First-principles data

DD-RSH-CAM run on 2H-WSe2 [P63/mmc], substitutional Hf on the W site (HfW) (remark: spin-orbit coupling matters here, and is left out; less sure for a partly filled d or f shell) finished: ε(1-/2-) − Ev = 0.77 eV, Ec − ε(1-/2-) = 0.74 eV
HISS run on 4H-SiC, substitutional Al on the Si site (AlSi), at the h site of Si, total magnetic moment 1 μ_B for q = 0 and 0 μ_B for q = -1 (remark: this method missed its lab check) finished: ε(0/1-) − Ev = 0.25 eV, Ec − ε(0/1-) = 3.43 eV; vs observed: SiC (4H, P63mc): defect level above the valence band = 200 meV (for Al, shallow acceptor), defect level above the valence band = 220 meV (for Al, acceptor, average level)
r2SCAN+rVV10+SOC run on Ti on P's site in free-standing monolayer phosphorene (remark: such values missed their lab check) finished: ε(1+/0) − Ev = -0.38 eV, Ec − ε(1+/0) = 1.41 eV, ε(+1/0) − E_vac = -5.57 eV, ε(0/1-) − Ev = 1.16 eV, Ec − ε(0/1-) = -0.13 eV, ε(0/-1) − E_vac = -4.03 eV
DD-RSH-CAM run on beta-MoSi2 [P6222], interstitial Ti atom (Ti_i) (remark: an unsure finite-size correction; a lower state may be missing; less sure for a partly filled d or f shell; a charge may not be stable; this method missed its lab check) finished: ε(2+/0) − Ev = 0.02 eV, Ec − ε(2+/0) = 0.34 eV
r2SCAN with HSE06 band edges run on YAl3N4 [Cm], H on N's site, an ordered alloy, on the 2a site with 2 Al + 2 Y neighbours at a mean 1.99 Å (remark: the host's gap may be too narrow) finished: ε(2+/1+) − Ev = 2.00 eV, Ec − ε(2+/1+) = 1.71 eV, ε(1+/0) − Ev = 2.56 eV, Ec − ε(1+/0) = 1.15 eV
r2SCAN+rVV10+SOC run on F on Se's site in free-standing monolayer 1T-HfSe2 (remark: a shallow level, mostly set by the cell's size; depends on the cell's size; such values missed their lab check) finished: ε(1+/0) − Ev = 0.62 eV, Ec − ε(1+/0) = 0.17 eV, ε(+1/0) − E_vac = -5.10 eV
DD-r2SCAN run on α-quartz SiO2, substitutional Ir on the Si site (IrSi), most favourable atomic arrangement for each defect charge (remark: not checked against measurements) finished: ε(1+/0) − Ev = 3.43 eV, rate of change with pressure of ET − EV for the (+1/0) level = 234 meV/GPa, pressure coefficient of EC − ε(+1/0) = -105 meV/GPa
HSE06 run on ZrO2 [P42/nmc], Ni on Zr's site (remark: less sure for a partly filled d or f shell; an unsure finite-size correction; the host's gap may be too narrow; this method missed its lab check) finished: ε(6+/4+) − Ev = 0.92 eV, Ec − ε(6+/4+) = 4.82 eV
DD-RSH-CAM run on sinoite (Si2ON2), substitutional Zr on the Si site (ZrSi) (remark: less sure for a partly filled d or f shell; a charge may not be stable; the host's gap may be too wide) finished: ε(0/1-) − Ev = 6.63 eV, Ec − ε(0/1-) = 1.48 eV, ε(1-/2-) − Ev = 6.66 eV, Ec − ε(1-/2-) = 1.45 eV
DD-RSH-CAM run on C-type Dy2O3, interstitial B atom (B_i) (remark: a lower state may be missing; the host's gap may be too wide; this method missed its lab check; 4f levels left out) finished: ε(0/1-) − Ev = 5.92 eV, Ec − ε(0/1-) = 0.82 eV
HSE06 run on HfZrO4 [Cmmm], W on Zr's site (remark: spin-orbit coupling matters here, and is left out; less sure for a partly filled d or f shell; the host's gap may be too narrow) finished: ε(2+/1+) − Ev = 3.02 eV, Ec − ε(2+/1+) = 2.30 eV, ε(1+/0) − Ev = 3.63 eV, Ec − ε(1+/0) = 1.69 eV, ε(0/1-) − Ev = 4.16 eV, Ec − ε(0/1-) = 1.16 eV
r2SCAN with HSE06 band edges run on rhombohedral YOF, substitutional P on the O site (PO) (remark: the host's gap may be too narrow; this method missed its lab check) finished: ε(1+/1-) − Ev = 3.32 eV, Ec − ε(1+/1-) = 3.32 eV
r²SCAN run on β-Ga2O3 [C2/m], Te on O's site, on the O site with 3 Ga neighbours at a mean 1.91 Å, net spin 0 μB at charge +6 and 1 μB at charge +5, in a metastable form at charge +6 (remark: it has rearranged away from the named sites; the same atoms are lower as another defect; one charge is never the lowest (negative U); an unsure charge correction; this method missed its lab check) finished: ε(6+/5+) − Ev = 0.53 eV, Ec − ε(6+/5+) = 2.49 eV
r²SCAN run on zinc blende SiGe, substitutional Co on the Si site (CoSi), ordered compound, not a random alloy, M_tot(q = 0) = 1 μB, M_tot(q = -1) = 2 μB (remark: may be a broken-symmetry spin state; this method missed its lab check) finished: ε(0/1-) − Ev = 0.30 eV, Ec − ε(0/1-) = 0.47 eV
HSE06 run on OH-for-Se substitution in a free-standing octahedral (1T) ZrSe2 monolayer (remark: a shallow level, mostly set by the cell's size; depends on the cell's size; one charge is never the lowest in HSE06 (negative U); such values missed their lab check) finished: ε(1+/0) − Ev = 1.03 eV, Ec − ε(1+/0) = 0.18 eV, ε(+1/0) − E_vac = -5.15 eV
G0W0@r2SCAN + r2SCAN relaxation energies run on α-Al2O3 [R-3c], interstitial Ni atom (Ni_i) (remark: a lower state may be missing; less sure for a partly filled d or f shell; the host's gap may be too narrow; not converged with the cell's size; not checked against measurements) finished: ε(1+/0) − Ev = 6.84 eV, ε(0/2-) − Ev = 8.38 eV